Computed values

rev-vdW-DF2 predicts that ligand dissociation Rh(CH3C(O)CHC(CH2)O)(CO)2* → Rh(CO)2* + CH3C(O)CHC(CH2)O* on the (211) facet of Rh (remark: an earlier saddle may be higher) has a length of the breaking Rh-O bond in the transition state of 3.41 angstrom, a ν‡ (magnitude of the imaginary frequency, fixed slab) of 43 cm⁻¹, a total net Bader charge of the adsorbed species in the TS geometry of -0.99 e and a ZPE correction to E_a,fwd of 0.00 eV.